First-principles data

Within transition-state theory on rev-vdW-DF2//r2SCAN+rVV10, the reaction O-H* + Hf(NMe2)4 → O-Hf(NMe2)3* + HNMe2 (Hf(NMe2)4 = tetrakis(dimethylamido)hafnium) at a full inhibitor layer of 2,2,6,6-tetramethyl-3,5-heptanedione (enol) (bound by Hthd + OH* → C11H19O2* + H2O; 1.4 per nm²) on amorphous SiO₂ surface with an OH density of 4.1 nm⁻² (supercell area 1.45 nm², p_gas = 10 Pa) (remark: not checked against measurements; from a constrained structure, not a true saddle; one patch of a glass that a learned potential made; the reference layer relaxed to a lower form; the slab has a lower form; with estimated vibrations) is found to have a Arrhenius activation energy of the reaction from the adsorbed state (250 °C) of 1.29 eV, a log10 of the rate constant of the reaction from the adsorbed state in s⁻¹ (250 °C) of -2.5, a log10 of the reverse rate constant in s⁻¹ (250 °C) of 5.4 and a log10 of the reaction probability per collision (250 °C) of -15.3.